Simulation summary

compound & space group & case & functional & remark & result \\
\hline
CrF3(01-12) at its fivefold site & - & vacancy left by removing a top Cr atom (originally bonded to 5 F) and 3 F, 1.27 nm² cell & HSE06-D3(BJ)//r²SCAN+rVV10 & not checked against measurements; includes a rearrangement of the surface & change in energy once the other metal atoms can change sites -0.53 eV \\
4H-SiC & No. 186 & F–B complex (F$_{\mathrm{i}}$–B$_{\mathrm{C}}$), 4H polytype, charge -1, spin 1/2, on the quasi-cubic site of C, about Cs symmetry, nucleus: F with 3 Si at 1.88 to 1.93 Å and 1 B at 2.14 Å, part of the defect, 2.14 Å from the atom with the most spin & PBEsol on HSE06 geometries & this charge is never the stable one & Voronoi atomic spin population ρ 0.101 electrons \\
Si(100)-(2×1), with one OH and one H on each dimer, and every OH on the same side of the row & - & recoil ejection of H from the surface, kick along the outward normal to the H atom, which has 1 H-Si bond to the surface and lies 0.64 Å below the highest atom, 1.18 nm² cell at 0 K, one trajectory after a recoil of 3.692 eV & r²SCAN molecular dynamics & - & max. H restoring force 2.85 eV/Å; height gained by the hydrogen atom at the force maximum 0.53 Å; emission angle with respect to the normal at the moment the hydrogen escapes the surface 27 °; lateral translational energy of H upon detachment from the surface 0.05 eV; lattice kinetic energy as the departing H atom clears the slab 0.03 eV; max atomic displacement (slab atoms, at the time of H escape) 0.07 Å \\
ordered Hf$_{0.5}$Zr$_{0.5}$O$_2$ & No. 7 & Y–Al complex (Y$_{\mathrm{Zr}}$–Al$_{\mathrm{Zr}}$), polar orthorhombic phase, Hf and Zr in alternate (001) planes, charge -1, spin 1/2, about C1 symmetry, nucleus: O with 1 Al at 2.00 Å, 1 Zr at 2.06 Å and 1 Hf at 2.17 Å, 2.3 Å from the atom with the most spin & r²SCAN on HSE06 geometries & this charge is never the stable one & oxygen-17 quadrupole coupling constant (QCC) -3.21 MHz; Voronoi atomic spin population ρ 0.253 electrons \\